Calculated properties

According to PBEsol, a neutral silicon interstitial in hexagonal Mg₃Y₃PtSi₂ [P6̄2m] (periodic cell with 27 atoms) has a density of electronic states g(E) within roughly 0.4 eV on either side of the Fermi level of 0.392 states/eV per atom.